NaLiIr2O4 (No. 10), +1.2% biaxial strain in the (010) plane
functional: GGA-PBE
CBM effective mass: 1.14 m0

ZrTi3O8 (No. 115), at 12 GPa
functional: GFN1-xTB (tight binding)
CBM effective mass: 1.11 m0

Zr3Ge3N8 (No. 44)
functional: GGA-PBE
CBM effective mass: 0.26 m0

K2PdC2 (No. 164), -0.75% biaxial strain in the (10-10) plane
functional: r²SCAN
remark: doubtful
CBM effective mass: 0.37 m0

Cu3TaSe4 (No. 215), on the lattice of Cu3TaS4
functional: rSCAN
CBM effective mass: 1.00 m0

NaSbS3 (R3c)
functional: GGA-PBEsol
CBM effective mass: 0.40 m0

zinc-blende AlAs (No. 216), +1.5% uniaxial strain along [111]
functional: WC
CBM effective mass: 0.32 m0
experiment: unstrained AlAs (F-43m): electron mass 0.35 m_e (density-of-states, approximate)

Y2ScIn3N6 (No. 5)
functional: GGA-PBEsol
CBM effective mass: 0.17 m0